compound & space group & theory & magnetic moment [Bohr magnetons per atom] \\
\hline
LaCoAg & Pmma & DFT (r2SCAN) & 0.00 \\
BaV3O8 & P-1 & r²SCAN+U & 0.08 \\
YSc2HfS6 & R3 & DFT (r2SCAN) & 0.09 \\
GdCu2O4 & I4_1/a & DFT (r2SCAN) & 0.00 \\
YMgFe4 & F-43m & DFT (r2SCAN) & 1.52 \\
Na2Sc2NpS6 & C2/m & DFT (r2SCAN) & 0.00 \\
CoSi & Pnma & DFT (r2SCAN) & 0.00 \\
K3CaCr2O8H & C2/m & r²SCAN+U & 0.00 \\
Hf3Fe2Co7 & R-3m & DFT (r2SCAN) & 1.09 \\
Sr4Ce3NpN8 & R-3m & DFT (r2SCAN) & 0.19 \\
Hf2Mn4Ga3C3 & C2/c & DFT (r2SCAN) & 0.00 \\
Ti2IBr3 & Pmn21 & r²SCAN+U+rVV10 & 0.00 \\
TlCoMnSe3 & P2_1/m & DFT (r2SCAN) & 0.00 \\
NiGaV3Se8 & R3m & DFT (r2SCAN) & 0.00 \\
AgRuCl6 & R-3 & DFT (r2SCAN) & 0.00 \\
PuGeOSe2 & P2_1/m & DFT (r2SCAN) & 0.88 \\